DFT results

DFT (r2SCAN) run on Zr-substituted R3m InGaZnO₄ (In-site fraction 4%, dopant density 4.9×10²⁰ cm⁻³), Ga and Zn ordered into separate layers, periodic impurities in the neutral charge state, lattice vectors from r2SCAN before doping, SOC off (remark: not checked against measurements) finished: average energy of the resonant Zr d level in the conduction band (VBM = 0) = 4.50 eV, E_bottom(Zr d level in CB) − EV = 4.16 eV, top of the Zr d states in the conduction band, measured from the valence band maximum = 5.17 eV, occupied fraction of the conduction-band zirconium d level = 0.0 %, Zr weight (Zr d level in CB) = 49 %